With r2SCAN, we obtain for Y3Ag4Zn2 (space group Amm2) a mean Bader basin volume (Y) of 16.5 Å³, a mean Bader basin volume (Ag) of 25.2 Å³ and a mean Bader basin volume (Zn) of 20.1 Å³.
With HSE06, we obtain for yttrium plutonium oxide (Y6PuO12) (space group R-3) a calculated least direct gap of 2.78 eV.
Calculations on intermetallic ScRh5In4 (space group P4/mmm) with r2SCAN yield a volume of 16.4 Å³/atom.
Calculations on intermetallic Sc5Sn2Bi2 (space group Cmce) with r2SCAN yield a sizes of spin moments (with spin-orbit coupling, Sc) of 0.15 μB and a net spin moment (with spin-orbit coupling) of 1.15 μB per formula unit.
With r2SCAN, we obtain for yttrium rhodium oxide (YRhO3) (space group Cmcm) a bulk over shear modulus of 2.19, a longitudinal sound speed of 6.96 km/s, a transverse sound speed of 3.71 km/s, a mean sound speed of 4.14 km/s, a Debye temperature of 552 K and a minimum lattice thermal conductivity of 1.6 W/(m K).
With r2SCAN, we obtain for zinc manganese indium sulfide (ZnMnInS4) (space group Imma) an electrons per atom (filled shells, In 5p) of 1.6, an electrons per atom (filled shells, S 3p) of 4.9 and a band centre from the Fermi level (filled shells, S 3p) of -3.19 eV.
Calculations on MnSbO4 (space group Cmmm) with r2SCAN+U yield a mean Bader basin volume (Mn) of 8.1 Å³, a mean Bader basin volume (Sb) of 8.9 Å³ and a mean Bader basin volume (O) of 12.8 Å³.
With r2SCAN, we obtain for Zr2AlC MAX phase (space group P63/mmc) (remark: metallic, and in good metals electrons carry most of the heat) an electronic thermal conductivity by Wiedemann Franz at 300 K of 32 W/(m K), a bulk over shear modulus of 1.34, a longitudinal sound speed of 7.04 km/s, a transverse sound speed of 4.30 km/s, a mean sound speed of 4.75 km/s, a Debye temperature of 546 K and a minimum lattice thermal conductivity of 1.3 W/(m K).
With r2SCAN, we obtain for intermetallic CrFe5Pt6 (space group Cmmm) a states at the Fermi level per eV per atom of its element (Cr 3d) of 0.84, a states at the Fermi level per eV per atom of its element (Fe 3d) of 0.79 and a states at the Fermi level per eV per atom of its element (Pt 5d) of 0.25.
Calculations on ZrNbAl2 (space group Pnma) with r2SCAN yield a colour CIELAB (L*) of 76, a colour CIELAB (a*) of 3, a colour CIELAB (b*) of 1 and a colour CIELAB (C*) of 3.
Calculations on β-Cu5O2(SeO3)2Cl2 with r2SCAN+U yield a field gradient Vzz (Se) of -37.3 ×10²¹ V/m², a field gradient's asymmetry (Se) of 0.13, a field gradient Vzz (Cl) of 11.1 ×10²¹ V/m², a field gradient's asymmetry (Cl) of 0.47, a quadrupole coupling size (Cl) of 21.9 MHz and a highest NQR line (Cl) of 11.3 MHz.
With r2SCAN shifted to the HSE06 gap, we obtain for lanthanum hafnium tantalum oxide (LaHfTaO6) (space group P-31c) an onset of direct absorption at 1 per μm of 6.14 eV, a calculated onset above band gap of 0.12 eV, an onset of direct absorption at 10 per μm of 6.35 eV, a direct absorption at 589 nm of 0.00 per μm and an efficiency of an ideal solar cell 0.5 μm thick by direct absorption of 0.0 %.